{"formula": "W(110) (clean surface)", "case": "Cl atom (bonded to 3 W of the surface; one of 3 alike) of reacted MoCl5 (split into Cl2Mo (on W) and 3 × Cl (on W)), adsorbed at a surface density of 0.88 × 10¹⁴ per cm²", "xc": "RPBE ΔSCF on r²SCAN+rVV10 geometries", "remark": "not checked against measurements; other products may be lower", "Cl 2p3/2 binding energy plus the adsorbate-free surface's work function minus the 2p3/2 binding energy of Cl bonded to H in gaseous HCl [eV]": -3.21}
{"formula": "Cu(111) (clean surface)", "case": "Cl atom (bonded to 3 Cu of the surface; one of 2 alike) of reacted GeCl2 (split into Ge (on Cu) and 2 × Cl (on Cu)), adsorbed at a surface density of 1.14 × 10¹⁴ per cm²", "xc": "RPBE ΔSCF on r²SCAN+rVV10 geometries", "remark": "not checked against measurements; other products may be lower", "Cl 2p3/2 binding energy plus the adsorbate-free surface's work function minus the 2p3/2 binding energy of Cl bonded to Ge in gaseous GeCl2 [eV]": -2.61}
{"formula": "clean C54-TiSi2(001) slab", "case": "Cl atom (bonded to Ti of the surface; one of 3 alike) of reacted Si2Cl6 (split into Cl2Si2 (on Si and Ti), 3 × Cl (on Ti) and Cl (on Si and Ti)), adsorbed at a surface density of 0.64 × 10¹⁴ per cm²", "xc": "r²SCAN ΔSCF on r²SCAN+rVV10 geometries", "remark": "not checked against measurements; the thin slab distorts; the surface is metastable, as it has a lower form; other products may be lower", "Cl 2p3/2 binding energy plus the adsorbate-free surface's work function minus the 2p3/2 binding energy of Cl bonded to Si in gaseous Si2Cl6 [eV]": -4.94, "initial-state component of the Cl 2p3/2 binding energy shift with respect to Cl bound to Si in gaseous Si2Cl6, vacuum-referenced by adding the adsorbate-free surface's work function [eV]": -2.10, "final-state relaxation contribution to the Cl 2p3/2 chemical shift from chlorine bonded to silicon in the free Si2Cl6 molecule, vacuum-referenced by adding the adsorbate-free surface's work function [eV]": -2.84}
{"formula": "Rh(111) (clean surface)", "case": "Cl atom (bonded to Al, and to Rh of the surface) of intact adsorbed AlMe2Cl, adsorbed at a surface density of 1.01 × 10¹⁴ per cm²", "xc": "PBEsol ΔSCF on r²SCAN+rVV10 geometries", "remark": "not checked against measurements; partly dissociated, with a bond stretched by over 18%; at best metastable, as a reacted form is lower", "core-level Cl 2p3/2 binding-energy shift (relative to Cl bonded to Al in gaseous AlMe2Cl, after adding the adsorbate-free surface's work function) [eV]": -1.56}
{"formula": "α-cristobalite SiO2 (101) with silanol number α_OH = 4.9 nm⁻² (single silanols)", "case": "Cl atom (in C2H5Cl3Ta; bonded to Ta; accepting an H bond from O; one of 3 alike) of the adsorbed product of the step O-TaCl4* + BEt3 → O-TaEtCl3* + BEt2Cl (earlier: TaCl5 binds at O-H and loses Cl as HCl), adsorbed at a surface density of 0.61 × 10¹⁴ per cm²", "xc": "PBEsol ΔSCF on r²SCAN+rVV10 geometries", "remark": "not checked against measurements; the product may have lower forms", "Cl 2p3/2 BE shift (ref. average of the inequivalent Ta-bonded Cl atoms in TaCl5 gas) [eV]": -1.03}
{"formula": "bare α-Al2O3(0001)", "case": "Cl atom (in Cl3Hf; bonded to Hf, and to Al of the surface; Cl-Hf 2.60 Å, Cl-surface Al 2.24 Å) of the adsorbed product of the step HfCl4 → HfCl3* + Cl*, coverage 0.73 per nm²", "xc": "PBEsol ΔSCF on r²SCAN+rVV10 geometries", "remark": "not checked against measurements; the product may have lower forms", "Cl 2p3/2 binding energy shift relative to Cl bonded to Hf in gas-phase HfCl4 [eV]": -1.37}
{"formula": "Ru(0001) (clean surface)", "case": "Cl atom (in ClSi; bonded to Si) of reacted SiH3Cl (split into ClSi (on Ru) and 3 × H (on Ru)), adsorbed at a surface density of 0.99 × 10¹⁴ per cm²", "xc": "PBEsol ΔSCF on r²SCAN+rVV10 geometries", "remark": "not checked against measurements; other products may be lower", "Cl 2p3/2 binding energy plus the adsorbate-free surface's work function minus the 2p3/2 binding energy of Cl bonded to Si in gaseous SiH3Cl [eV]": -1.99}
{"formula": "Mo(110) (clean surface)", "case": "Cl atom (bonded to 3 Mo of the surface; one of 2 alike) of the adsorbed product of the step MoCl4* → MoCl3* + Cl* (earlier: MoCl5 dissociates at its bond to Cl), adsorbed at a surface density of 0.89 × 10¹⁴ per cm²", "xc": "RPBE ΔSCF on r²SCAN+rVV10 geometries", "remark": "not checked against measurements; the product may have lower forms", "Cl 2p3/2 binding energy plus the adsorbate-free surface's work function minus the 2p3/2 binding energy of Cl bonded to H in gaseous HCl [eV]": -3.62}
{"formula": "hydrogen-terminated silicon (110) with one hydrogen atom on each outermost silicon atom", "case": "Cl atom (in Cl2HMoO2; bonded to Mo; one of 2 alike) of reacted MoO2Cl2 (turned into Cl2HMoO2 (with H from the slab, on Si)), adsorbed at a surface density of 0.80 × 10¹⁴ per cm²", "xc": "PBEsol ΔSCF on r²SCAN+rVV10 geometries", "remark": "not checked against measurements; other products may be lower; less sure, as electrons probably drifted into a level that the hole pulls down; a charge-transfer final state, so the main line may lie higher", "Cl 2p3/2 binding energy shift relative to Cl bonded to Mo in gas-phase MoO2Cl2 [eV]": -3.28}
{"formula": "pristine TiN (100) facet", "case": "Cl atom (bonded to Ti of the surface) of reacted SiCl4 (split into Cl3Si (on Ti) and Cl (on Ti)), adsorbed at a surface density of 0.86 × 10¹⁴ per cm²", "xc": "r²SCAN ΔSCF on r²SCAN+rVV10 geometries", "remark": "not checked against measurements; other products may be lower", "Cl 2p3/2 binding energy plus the adsorbate-free surface's work function minus the 2p3/2 binding energy of Cl bonded to Si in gaseous SiCl4 [eV]": -6.03, "initial-state component of the Cl 2p3/2 binding energy shift with respect to Cl bound to Si in gaseous SiCl4, vacuum-referenced by adding the adsorbate-free surface's work function [eV]": -3.44, "final-state relaxation contribution to the Cl 2p3/2 chemical shift from chlorine bonded to silicon in the free SiCl4 molecule, vacuum-referenced by adding the adsorbate-free surface's work function [eV]": -2.59}
{"formula": "Co(0001) (clean surface)", "case": "Cl atom (bonded to 3 Co of the surface) of the adsorbed product of the step MoOCl4 → MoOCl3* + Cl*, adsorbed at a surface density of 1.19 × 10¹⁴ per cm²", "xc": "r²SCAN ΔSCF on r²SCAN+rVV10 geometries", "remark": "not checked against measurements; the product may have lower forms", "Cl 2p3/2 binding energy plus the adsorbate-free surface's work function minus the 2p3/2 binding energy of Cl bonded to Mo in gaseous MoOCl4 [eV]": -2.19, "initial-state component of the Cl 2p3/2 binding energy shift with respect to Cl bound to Mo in gaseous MoOCl4, vacuum-referenced by adding the adsorbate-free surface's work function [eV]": 0.19, "final-state relaxation contribution to the Cl 2p3/2 chemical shift from chlorine bonded to molybdenum in the free MoOCl4 molecule, vacuum-referenced by adding the adsorbate-free surface's work function [eV]": -2.38}
{"formula": "pristine monoclinic ZrO2(-111)", "case": "Cl atom (in Cl3Si; bonded to Si, and to Zr of the surface; one of 2 alike) of reacted SiCl4 (split into Cl3Si (on O and Zr) and Cl (on Zr)), adsorbed at a surface density of 0.75 × 10¹⁴ per cm²", "xc": "PBEsol ΔSCF on r²SCAN+rVV10 geometries", "remark": "not checked against measurements; other products may be lower", "Cl 2p3/2 binding energy shift relative to Cl bonded to Si in gas-phase SiCl4 [eV]": -1.15}
{"formula": "Ir(111), with a quarter layer of O in fcc hollows (2×2)", "case": "Cl atom (bonded to Ir of the surface) of reacted TaCl5 (split into Cl4Ta (on Ir and O) and Cl (on Ir)), coverage 0.98 per nm²", "xc": "PBEsol ΔSCF on r²SCAN+rVV10 geometries", "remark": "not checked against measurements; other products may be lower", "Cl 2p3/2 XPS chemical shift (work function of the adsorbate-free surface added) from the average of the chemically distinct Cl atoms bonded to Ta in gas-phase TaCl5 [eV]": -3.26}
{"formula": "bare RuAl(110)", "case": "Cl atom (bonded to Al and 2 Ru of the surface) of reacted AlMe2Cl (split into C2H6Al (on Ru) and Cl (on Al and Ru)), coverage 1.00 per nm²", "xc": "PBEsol ΔSCF on r²SCAN+rVV10 geometries", "remark": "not checked against measurements; other products may be lower", "core-level Cl 2p3/2 binding-energy shift (relative to Cl bonded to Al in gaseous AlMe2Cl, after adding the adsorbate-free surface's work function) [eV]": -1.60}
{"formula": "Si0.5Ge0.5(100)-(2×1), with one H on each dimer atom", "case": "Cl atom (in ClH2Si; bonded to Si) of the adsorbed product of the step Si-H* + SiH2Cl2 → Si-SiH2Cl* + HCl, coverage 0.82 per nm²", "xc": "PBEsol ΔSCF on r²SCAN+rVV10 geometries", "remark": "not checked against measurements; one random arrangement of the alloy; the product may have lower forms", "Cl 2p3/2 binding energy shift relative to Cl bonded to Si in gas-phase SiH2Cl2 [eV]": -2.23}
{"formula": "amorphous InGaZnO4 with 6.9 OH groups/nm²", "case": "Cl atom (in AlClHO; bonded to Al) of the adsorbed product of the step O-AlCl2* + H2O → O-AlCl(OH)* + HCl (earlier: AlCl3 monomer binds at O-H and loses Cl as HCl), adsorbed at a surface density of 0.86 × 10¹⁴ per cm²", "xc": "r²SCAN ΔSCF on r²SCAN+rVV10 geometries", "remark": "not checked against measurements; one small patch, and a learned potential made the glass; the surface is metastable, as it has a lower form; the product may have lower forms", "Cl 2p3/2 binding energy shift relative to Cl bonded to Al in gas-phase AlCl3 [eV]": -2.88, "Cl 2p3/2 BE shift, initial-state part (reference: Cl bonded to Al in gas-phase AlCl3) [eV]": -2.04, "core-hole screening part of the Cl 2p3/2 CLS relative to Cl bonded to Al in an isolated AlCl3 molecule [eV]": -0.84}